DFT results

formula	system	theory	remark	dissociation energy at 0 K [eV]
gas-phase dissociation GaMe2(nPr)⁺ → GaMe2 + nPr⁺ (rearranged)	-	ωB97M-V//ωB97X-D3(BJ)	not checked against measurements	2.10
Br⁻ formation from gas-phase BClBr⁻ by neutral loss of BCl	-	ωB97M-V//ωB97X-D3(BJ)	not checked against measurements	0.86
gas-phase dissociation WCp(NO)⁻ → W(NO) + Cp⁻	-	ωB97M-V//ωB97X-D3(BJ)	not checked against measurements; a ground state's spin is unsure; spin-contaminated	3.95
loss of O⁺ from gas-phase ScO(OH)⁺ leaving neutral Sc(OH)	-	ωB97M-V//ωB97X-D3(BJ)	not checked against measurements; spin-contaminated	11.60
gas-phase dissociation CoCp(CO)2⁻ → Co(CO)2 + Cp⁻	-	ωB97M-V//ωB97X-D3(BJ)	not checked against measurements; unsure, as CCSD(T) disagrees; the double hybrid and the other functionals disagree; spin-contaminated	2.09
the gas-phase dissociation WO2Cl⁺ → WOCl + O⁺	-	ωB97M-V//ωB97X-D3(BJ)	not checked against measurements	11.19
the gas-phase dissociation RuCp(SiH3)(CO)⁺ → RuCp(CO) + SiH3⁺	-	ωB97M-V//ωB97X-D3(BJ)	not checked against measurements	4.26
BS⁻(g) → B⁻(g) + S(g)	-	ωB97M-V//ωB97X-D3(BJ)	not checked against measurements	7.82
loss of Cl⁺ from gas-phase HfCl2(NH2)⁺ leaving neutral HfCl(NH2)	-	ωB97M-V//ωB97X-D3(BJ)	not checked against measurements; the spin-orbit correction may lower a closed shell slightly too much	11.03
the gas-phase dissociation SeH(OMe)⁻ → Se(OMe)⁻ + H	-	ωB97M-V//ωB97X-D3(BJ)	not checked against measurements	1.66
the gas-phase dissociation AlH2(NHtBu)⁺ → AlH2⁺ + NHtBu	-	ωB97M-V//ωB97X-D3(BJ)	not checked against measurements	3.07
reaction GeFCl⁺(g) → GeCl⁺(g) + F(g)	-	ωB97M-V//ωB97X-D3(BJ)	not checked against measurements	2.02
the gas-phase dissociation RuHCl3⁺ (rearranged) → RuCl3⁺ + H	-	ωB97M-V//ωB97X-D3(BJ)	not checked against measurements; a ground state's spin is unsure	2.72
the gas-phase dissociation SiFClBr⁺ → SiFBr + Cl⁺	-	ωB97M-V//ωB97X-D3(BJ)	not checked against measurements	7.69
gas-phase dissociation Zr(SMe)4⁺ → Zr(SMe)3⁺ (rearranged) + SMe	-	ωB97M-V//ωB97X-D3(BJ)	not checked against measurements	1.81
reaction CClBr2I⁺(g, rearranged) → CClBr2⁺(g) + I(g)	-	ωB97M-V//ωB97X-D3(BJ)	not checked against measurements; the ion is at best metastable	-0.11
the gas-phase dissociation TiCp(NH2)3⁺ (rearranged) → Ti(NH2)3⁺ + Cp	-	ωB97M-V//ωB97X-D3(BJ)	not checked against measurements	2.01
reaction WOS⁺(g) → WO⁺(g) + S(g)	-	ωB97M-V//ωB97X-D3(BJ)	not checked against measurements	4.31
gas-phase dissociation ZnMePh⁻ → ZnMe + Ph⁻	-	ωB97M-V//ωB97X-D3(BJ)	not checked against measurements; the ion is at best metastable	2.13
gas-phase dissociation Ta(NtBu)(NEt2)3⁻ → Ta(NtBu)(NEt2)2⁻ + NEt2	-	ωB97M-V//ωB97X-D3(BJ)	not checked against measurements; the ion is at best metastable	3.18
gas-phase dissociation GaCl3(PMe3)⁺ → GaCl2(PMe3)⁺ + Cl	-	ωB97M-V//ωB97X-D3(BJ)	not checked against measurements	1.36
loss of F⁺ from gas-phase POF2⁺ leaving neutral POF	-	ωB97M-V//ωB97X-D3(BJ)	not checked against measurements	10.53
dissociation of gaseous AlCl2(OCH2CF3)⁻ into AlCl2⁻ and OCH2CF3	-	ωB97M-V//ωB97X-D3(BJ)	not checked against measurements	3.71
gas-phase dissociation Ta(NtBu)H⁻ → Ta(NtBu)⁻ + H	-	ωB97M-V//ωB97X-D3(BJ)	not checked against measurements	3.20
gas-phase dissociation Ni(CO)2(NMe3)⁺ → Ni(CO)2⁺ + NMe3	-	ωB97M-V//ωB97X-D3(BJ)	not checked against measurements; far from the other functionals; the double hybrid and the other functionals disagree	2.04
gas-phase dissociation AsH2(NHtBu)⁺ → AsH2 + NHtBu⁺ (rearranged)	-	ωB97M-V//ωB97X-D3(BJ)	not checked against measurements; the ion is at best metastable	-0.50
gas-phase dissociation ZrF(NMe2)⁺ → Zr(NMe2) + F⁺	-	ωB97M-V//ωB97X-D3(BJ)	not checked against measurements; a ground state's spin is unsure	18.03
the gas-phase dissociation TaHCl⁻ → TaH⁻ + Cl	-	ωB97M-V//ωB97X-D3(BJ)	not checked against measurements; a ground state's spin is unsure	5.50
Cl⁻ formation from gas-phase HfCl(NH3)⁻ by neutral loss of Hf(NH3)	-	ωB97M-V//ωB97X-D3(BJ)	not checked against measurements; a ground state's spin is unsure; more diffuse functions might bind the anion more	2.13
gas-phase dissociation SiH3CH2SiH2Me⁺ → SiH3CH2SiHCH3 + H⁺	parent molecule: 1,3-disilabutane	ωB97M-V//ωB97X-D3(BJ)	not checked against measurements	7.81
gas-phase dissociation HfCl3(NHtBu)⁻ → HfCl2(NHtBu) + Cl⁻	-	ωB97M-V//ωB97X-D3(BJ)	not checked against measurements	2.37
gas-phase dissociation BCl(NMe2)2⁺ → BCl(NMe2) + NMe2⁺	-	ωB97M-V//ωB97X-D3(BJ)	not checked against measurements; a ground state's spin is unsure; the ion is taken intact, though it has a lower isomer	5.68